Calculated properties

GeAsSe, Te dopant on an As site (TeAs) in a sheet, 1 of 12 replaced by DFT-HSE06 => work function Φ 4.09 eV
CaYPd₈B₂ [P3̄1m, #162], neutral antisite B on the Pd sublattice (BPd) (13-fold site), periodic cell with 36 atoms by DFT-r2SCAN => electronic density of states near the Fermi level (within about 0.4 eV) 0.315 states/eV per atom
Sr₄Sn₂Bi₅ [P2/m, #10] by r²SCAN+SOC => average volume per atom 35.1 Å³ per atom
TaSn₂S₂Se₄ [P3m1, #156], Cl dopant on a S site (ClS) (next to 3 Ta), 1 of 8 replaced by HSEsol (remark: doubtful: the average over energy may be far from the value at the Fermi level itself, and can even change the other way) => electronic density of states near the Fermi level (within about 0.4 eV) 0.166 states/eV per atom
Ni₃InSn₂ [P6/mmm, #191], neutral In monovacancy (VIn), supercell size: 36 atoms, reference: pure elements by PET-OMat-S (machine-learned potential) => formation energy E_f 1.85 eV
CsMnO₆At [P312, #149], neutral Li interstitial (Liᵢ), supercell size: 27 atoms, reference: pure elements by DFT-PBEsol => formation energy E_f -1.85 eV
epsilon-HFeO₂ [Pmn2₁, #31], (100) face, 8.3 Å thick film by DFT-r2SCAN => slab thickness between the outermost nuclei 8.053 Å, closest atom–atom distance 0.991 Å
YNbSn [P4/nmm, #129] by DFT-r2SCAN => calculated band gap 0.00 eV